First-principles data

compound, case, functional, result
first TS of Si-N bond scission by the HF2⁻ ion in aqueous solution (Si(NHSiH3)(NH2)2-NHSiH3 cluster model of silicon nitride), "3 further explicit waters, etchant at 1 mol/L, associative path; at this point: Si-F forms", B3LYP-D4/C-PCM, Si–N distance to the leaving group 1.710 Å; imaginary frequency (absolute value) 95 1/cm; forming Si–F bond distance 2.419 Å; entering group–reaction centre–leaving group angle 81 deg
second intermediate in the aqueous cleavage of the Si-N bond of Si(NHSiH3)2(OH)-NHSiH3 (a cluster model of silicon nitride) by water (helped by ethylenediamine), "3 further explicit waters, etchant at 1 mol/L, associative path; at this point: adduct", B3LYP-D4/C-PCM, Si–N distance to the leaving group 1.781 Å
first intermediate in the aqueous cleavage of the Si-N bond of Si(NHSiH3)2F-NHSiH3 (a cluster model of silicon nitride) by two HF, "3 further explicit waters, etchant at 1 mol/L, its parts already together, associative path; at this point: adduct", B3LYP-D4/C-PCM, Si–N distance to the leaving group 1.721 Å
the second intermediate in the aqueous cleavage of the Si-N bond of Si(NH2)2F-NHSiH3 (a cluster model of silicon nitride) by HF with HCl, "3 further explicit waters, etchant at 1 mol/L, its parts already together, associative path; at this point: adduct", B3LYP-D4/C-PCM, Si–N distance to the leaving group 1.845 Å
fourth transition state in the aqueous cleavage of the Si-N bond of Si(NH2)2F-NH2 (a cluster model of silicon nitride) by water (helped by H3PO4), "3 further explicit waters, etchant at 1 mol/L, associative path; at this point: Si-O forms and H transfer", B3LYP-D4/C-PCM, Si–N distance to the leaving group 1.875 Å; imaginary frequency (absolute value) 115 1/cm; forming Si–O bond distance 2.722 Å; entering group–reaction centre–leaving group angle 71 deg
the third transition state in the aqueous cleavage of the Si-N bond of SiF3-NHSiH3 (a cluster model of silicon nitride) by HF2⁻ with NH4⁺, "3 further explicit waters, etchant at 1 mol/L, its parts already together, associative path; at this point: Si-F forms", B3LYP-D4/C-PCM, Si–N distance to the leaving group 1.855 Å; imaginary frequency (absolute value) 88 1/cm; forming Si–F bond distance 2.872 Å; entering group–reaction centre–leaving group angle 63 deg
first intermediate in the aqueous cleavage of the Si-N bond of Si(NH2)3-NH2 (a cluster model of silicon nitride) by F⁻, "3 further explicit waters, etchant at 1 mol/L, associative path; at this point: adduct", B3LYP-D4/C-PCM, Si–N distance to the leaving group 1.852 Å; interatomic distance between Si and F in the new bond 1.795 Å; angle θ between the newly formed bond and the bond to the leaving group (LG) 176 deg
gaseous Si(NMe2), name: (dimethylamido)silicon, ωB97X-D3(BJ), Si–N distance 1.705 Å